tetragonal NbW (space group P4/nmm); PW91; computed band gap 0.00 eV
cubic F6KMg2Rb (space group Fm-3m); HSE06@PBE; computed band gap 9.59 eV
monoclinic ordered Sn0.5Ge0.5O2 (space group P2_1/c); DFT-PBEsol; computed band gap 0.47 eV
h-BN, +1.6% uniaxial strain along [1-100], other dimensions held; GW (G0W0@PBE); computed band gap 4.97 eV [observed: unstrained BN (hexagonal, P63/mmc): band gap 6.4 eV (approximate)]
HfSnO4 (space group P-4m2); GW (G0W0@LDA); computed band gap 3.05 eV
trigonal Bi2O6Sr (space group P-31m), -3% uniaxial strain along [0001]; SCAN; computed band gap 1.60 eV [observed: unstrained Bi2O6Sr (P-31m): optical gap 2.0 eV (diffuse reflectance)]
tetragonal FeLaSi (space group P4/nmm), -0.5% uniaxial strain along [110]; DFT-r2SCAN; computed band gap 0.00 eV
InBN2 (space group P3m1), at 6 GPa; GW (G0W0@LDA); computed band gap 1.61 eV